DFT results

V3MoFe2 intermetallic (space group P4/mmm, tetragonal) | r²SCAN | interband ε2 (0.5 eV): 53 | interband ε2 (0.75 eV): 39 | interband ε2 (1 eV): 39 | interband ε2 (1.25 eV): 33 | interband ε2 (1.5 eV): 27 | interband ε2 (2 eV): 28
CaLa2YCo intermetallic (space group P4/mmm, tetragonal) | r²SCAN | interband ε2 (0.5 eV): 61 | interband ε2 (0.75 eV): 48 | interband ε2 (1 eV): 35 | interband ε2 (1.25 eV): 27 | interband ε2 (1.5 eV): 18 | interband ε2 (2 eV): 15
Sr6In2Ga intermetallic (space group Fmmm, orthorhombic) | r²SCAN | interband ε2 (0.5 eV): 49 | interband ε2 (0.75 eV): 39 | interband ε2 (1 eV): 25 | interband ε2 (1.25 eV): 17 | interband ε2 (1.5 eV): 12 | interband ε2 (2 eV): 6.2
LaZn2 (space group Imma) | r²SCAN | interband ε2 (0.5 eV): 53 | interband ε2 (0.75 eV): 49 | interband ε2 (1 eV): 37 | interband ε2 (1.25 eV): 28 | interband ε2 (1.5 eV): 29 | interband ε2 (2 eV): 23
Hf2Pd9Al intermetallic (space group P4/mmm, tetragonal) | r²SCAN | interband ε2 (3 eV): 19 | interband ε2 (5 eV): 7.9
Mg2Pd3Au intermetallic (space group Cmmm, orthorhombic) | r²SCAN | interband ε2 (3 eV): 9.1 | interband ε2 (5 eV): 5.0
CaLaMgAl intermetallic (space group F-43m, cubic) | r²SCAN | interband ε2 (0.5 eV): 29 | interband ε2 (0.75 eV): 52 | interband ε2 (1 eV): 22 | interband ε2 (1.25 eV): 23 | interband ε2 (1.5 eV): 20 | interband ε2 (2 eV): 26
SrAu3Sn2 (space group C2/m) | r²SCAN | interband ε2 (3 eV): 13 | interband ε2 (5 eV): 4.6
MnSn2 intermetallic (space group I4/mcm, tetragonal) | r²SCAN | interband ε2 (0.5 eV): 116 | interband ε2 (0.75 eV): 78 | interband ε2 (1 eV): 63 | interband ε2 (1.25 eV): 52 | interband ε2 (1.5 eV): 47 | interband ε2 (2 eV): 30
Zr2Pd3Ag intermetallic (space group P4mm, tetragonal) | r²SCAN | interband ε2 (3 eV): 16 | interband ε2 (5 eV): 11
Ti4TaGe3 (titanium tantalum germanide) (space group I4/mcm, tetragonal) | r²SCAN | interband ε2 (3 eV): 16 | interband ε2 (5 eV): 9.1
ThAm2O6 (thorium americium oxide) (space group P-3m1, trigonal) | r²SCAN | interband ε2 (3 eV): 1.1 | interband ε2 (5 eV): 3.9